{"compound": "bare Ru(0001)", "system": "reaction Ru(acac)3 → C15H20O6Ru* + H* (by C-H scission; Ru(acac)3 = tris(acetylacetonato)ruthenium) at a full inhibitor layer of butanethiol (bound by BuSH → C4H9S* + ½ H2; 5.7 per nm²), 1.57 nm² cell, gas at 10 Pa", "method": "transition-state theory on rev-vdW-DF2//r²SCAN+rVV10", "remark": "not checked against measurements; a surface atom is drawn up, over an unknown barrier; from a constrained structure, not a true saddle; the final products' energy is unknown; with estimated vibrations", "log10 of the net rate per site in s⁻¹, ignoring competing reactions (150 °C)": -48.3, "log10 of the net rate per site in s⁻¹, ignoring competing reactions (250 °C)": -40.4, "log10 of the net rate per site in s⁻¹, ignoring competing reactions (350 °C)": -35.0}